formula & symmetry & system & theory & result & lab value \\
\hline
orthorhombic ZnGeN2 & Pna21 & element: Ge & r2SCAN+rVV10, harmonic & r2SCAN+vdW rms vibrational amplitude of Ge per Cartesian direction at 298 K 0.054 Å & - \\
TlCuZrS₃ & No. 63 & - & DFT-r2SCAN & calculated band gap 0.89 eV & - \\
Y₂S₃ & No. 167 & - & DFT-r2SCAN & formation enthalpy -2.39 eV atom⁻¹ & Y2S3 (P21/m): formation enthalpy = -1180 kJ/mol (298 K) \\
B2 CoGa & - & - & DFT-r2SCAN & mass density 9.17 g cm⁻³; E_hull (compound itself excluded from the hull) -13 meV/atom; atomisation energy per atom 3.97 eV atom⁻¹; N(E_F) 0.31 per eV per atom & - \\
KTa4O9F3 & P213 & - & DFT-r2SCAN & formation enthalpy -3.17 eV atom⁻¹ & - \\
zinc-blende BP & F-43m & carriers: holes & a model fitted to full electron-phonon transport (PBEsol, on bands fitted to HSE06's, with spin-orbit coupling) & peak directionally averaged thermoelectric power factor for holes, predicted by a model fit to full matrix elements 120.0 μW/(cm K²) & - \\
ThH₂Br₂ & No. 115 & - & optB86b-vdW & net spin moment 0.00 μB/atom & - \\
CaMoB₄ & No. 191 & - & DFT-r2SCAN & total solar absorptance of a smooth, flat surface 45 %; LSPR quality factor −ε′/ε″ (λ = 800 nm) 0.39; reflectance (800 nm) 60 %; visible light transmittance of a film 10 nm thick 34 %; reflectance difference between polarizations at 800 nm 7 points & - \\